DFT results

## polar Pca2₁ phase of HfO2 with 3.12 cat.% Ca and compensating vacancies on 1.56% of O sites, (111)-oriented film at 0% biaxial strain, single Hf31CaO63 special quasirandom structure
r2SCAN+rVV10 results
effective coordination number of Ca: 5.9
mean bond length of Ca: 2.293 Å
effective coordination number of Hf: 6.7
mean bond length of Hf: 2.128 Å
effective coordination number of O: 3.4
mean bond length of O: 2.130 Å